compound; case; method; remark; mean internuclear distance r of the bonds taking part in the stretch [Å]
hydroxylated (101) face of α-cristobalite SiO2 with 4.9 OH nm⁻² present as single silanols; "band of the Si-O stretch of O bonded to Hf and Si (mixed with the Hf-O stretch of O bonded to Hf and Si; one mode per cell) at the reacting site before the step Hf-O-H* + GaMe3 → Hf-O-GaMe2* + CH4 (earlier: HfCl4 binds at O-H and loses Cl as HCl, then H2O replaces the grafted group's Cl with OH, releasing HCl (three times)), 1.6 nm² cell"; DFT-PBEsol; -; 1.619
pristine InP(110); band of the Hf-Cl stretch of Cl bonded to Hf (one mode per cell) at the reacting site after the step HfCl4 → HfCl3* + Cl*, 1.5 nm² cell; r2SCAN+rVV10; the product may have lower forms; 2.284
amorphous InGaZnO4 surface model (OH coverage = 6.9 nm⁻²); "band of the Al-O stretch of OH bonded to Al and Zn (mixed with the Al-O stretch of OH bonded to Al and In; one mode per cell) at the reacting site after the step O-AlCl2* + H2O → O-AlCl(OH)* + HCl (earlier: AlCl3 monomer binds at O-H and loses Cl as HCl), 1.2 nm² cell"; r2SCAN+rVV10; "one small patch, and a learned potential made the glass; the product may have lower forms"; 1.789
bare Ru(0001); "band of the C-C stretch of CH bonded to two C and Ru (mixed with the bend of CH bonded to two C and Ru; the higher in wavenumber of 2 such; one mode per cell) at the reacting site before the step C5H5* + H* → CpH (earlier: CpH dissociates at a bond to H), 1.0 nm² cell"; DFT-PBEsol; -; 1.457